Computed values

Calculations on Cr (Im-3m) with AM05 yield a density of states within about 0.2 eV of the Fermi energy of 0.662 states/eV per atom, an average band velocity magnitude at E_F of 5.457 10⁵ m/s, a G_VRH of 141.6 GPa, a Young's modulus (Voigt–Reuss–Hill average) of 367.0 GPa, a C11 of 557.0 GPa and a C12 of 171.2 GPa. Experimentally, Cr (Im-3m) has a shear modulus of 115 GPa (bcc, polycrystal), a Young's modulus of 290 GPa (wire), a C11 of 350 GPa (bcc, single crystal, 298 K) and a C12 of 67.8 GPa (bcc, single crystal, 298 K). With PBE, we obtain for orthorhombic NiGe (Pnma) (+1% biaxial strain in the (001) plane) a density of states within about 0.2 eV of the Fermi energy of 0.298 states/eV per atom and a mean biaxial stress (tension positive) of 2.219 GPa. Calculations on a sheet of Mo2Se3Te with PBE (remark: doubtful) yield an ionization potential of 5.40 eV. Calculations on Cd7ZnS8 (P3m1) with PBEsol yield a volume per atom of 24.1 A^3/atom. Calculations on KYCoO3 (Imm2) with r2SCAN (remark: doubtful: it includes the strain energy of another functional's geometry) yield an enthalpy of formation of -2.16 eV per atom. With WC, we obtain for a sheet of vanadium tin sulfide (VSnS4) an electron work function of 5.92 eV. Calculations on Ge2Si3 (Imm2) with r2SCAN yield a longest center-to-vertex distance in the Si coordination polyhedron of 2.400 Å. Calculations on TeMoO6 (P4mm) with r2SCAN yield a lowest Γ-point phonon frequency excluding acoustic modes (imaginary reported as negative) of -116.0 cm-1. Calculations on W4SeS7 (Cm) (ε_biax = -1% in the (100) plane) with GFN1-xTB (tight binding) (remark: doubtful: it relaxed to a cell whose proportions differ from the given one's by over 8%) yield an average electron effective mass of 0.71 m_0. Calculations on RuPtGeSi (P21) with PET-OMat-S (machine-learned potential) (remark: without LO-TO splitting) yield a maximum zone-center phonon frequency (no LO-TO splitting) of 422 cm-1. Calculations on magnesium platinum manganese oxide (MgPtMnO4) (Imma) (without spin polarization) with PBEsol yield an energy relative to the FM-initialized state of 585.4 meV per Mn atom. With PBE, we obtain for cadmium zinc selenide (CdZn2Se3) (Cm) (ordered Cm structure) a volume per atom of 25.6 A^3/atom. Calculations on CuAlAsCl (R3m) (ε_biax = -2.4% in the (0001) plane) with vdW-DF-cx yield a hole effective mass (harmonic mean over directions) of 0.334 m_0, a strain energy of 9.149 meV atom⁻¹ and a mean biaxial stress (tension positive) of -2.887 GPa. With PBE+D3, we obtain for Rb3Cl2Br (P-6m2) an average electron effective mass of 0.42 m_0. With MACE-MPA-0 (machine-learned potential), we obtain for B2 HfCo (Pm-3m) (remark: without LO-TO splitting) a maximum zone-center phonon frequency (no LO-TO splitting) of 132 cm-1. Calculations on molybdenum vanadium telluride (MoVTe4) (P-6m2) with optB88-vdW (remark: doubtful: so small a gap may close between the k-points) yield a calculated E_g of 0.08 eV.